DFT results

formula; symmetry; theory; remark; formation energy [eV per atom]
Ta3Ti2W3; Immm; PET-OMat-S (machine-learned potential); -; 0.0
Sr-Pt-Li compound Sr2PtLi; R3m; PET-MAD-S 1.6 (machine-learned potential); -; -0.6
W-Mn-Pt-Ni compound W2MnPtNi2; P4mm; LAK; "not the ground state; doubtful: it includes the strain energy of another functional's geometry"; 0.0
Fe-Co-Ga compound FeCo2Ga3; P4/mmm; HSE; doubtful: the cell isn't fully relaxed; -0.1